1. TlZnMoO4(OH) in Pnma: HSE Heyd–Scuseria–Ernzerhof (HSE06) energy gap Eg 3.94 eV
2. Tc₆RuRh in P3m1: r²SCAN volume 14 Å^3/atom
3. RbLiTeS3O12 in P63: r²SCAN mass per unit volume 3.13 g cm⁻³, cohesive energy of the solid 4.15 eV per atom
4. Na₃HTe in P6₃/mmc: r2SCAN+rVV10 formation energy per atom -0.8 eV per atom
5. Bi₂AlSe₄Br in C2/m: HSE computed E_gap 1.9 eV
6. Pb3Bi2Se6 in R-3m: r2SCAN+rVV10 (remark: without LO-TO splitting) highest Γ-point phonon frequency 171 cm-1
7. LiSrAs in P6₃/mmc: r2SCAN, of the electrons alone, at long wavelengths n_max − n_min 0.251, index of refraction 2.743
8. NdIr4B4 in P42/n: r2SCAN+rVV10 degree of current spin polarization (negative when minority-spin dominated) 0.0 %, square root of the Fermi-surface average of v_F² 3.47 10⁵ m/s, smallest principal plasma frequency 1.67 eV, ρλ figure of merit 29.8 10⁻¹⁶ Ω m², ρ0λ along the optimal transport axis 15.8 10⁻¹⁶ Ω m², resistivity scaling figure of merit ρ0 × λ (worst axis) 53.2 10⁻¹⁶ Ω m²
9. Pd2SBr2 in I41/amd: r2SCAN+rVV10 computed min. direct gap 1.28 eV
10. KNa2Cu3Bi2 in R-3m: r²SCAN volume 25 Å^3/atom
11. ordered Mg₀.₅Zn₀.₅Pt in P4/mmm: GGA-PBEsol resistivity ρ at 300 K 3 μΩ cm
12. CaRuH₃ in Pm-3m: r²SCAN mass per unit volume 5.06 g cm⁻³, formation energy ΔEcp relative to the most competing phases 144 meV atom⁻¹, cohesive energy of the solid 3.58 eV per atom, density of states at the Fermi energy 0.21 per eV per atom
13. Ca₂Tl₈N in P-3m1: r2SCAN+rVV10 computed E_gap 0.0 eV
14. TaAs₂ (tantalum diarsenide) in C2/m: r2SCAN+rVV10 formation energy per atom -0.6 eV per atom
15. FrLaO₂ in R-3m: r²SCAN total (electronic + ionic) dielectric constant 25
16. CuTh₂Te₆ in P2₁/m: r2SCAN+rVV10 degree of current spin polarization (negative when minority-spin dominated) 0.0 %, square root of the Fermi-surface average of v_F² 12.63 10⁵ m/s, smallest principal plasma frequency 0.26 eV, ρλ figure of merit 43.9 10⁻¹⁶ Ω m², ρ0λ along the optimal transport axis 14.7 10⁻¹⁶ Ω m², Drude plasma energy (maximum over directions) 6.51 eV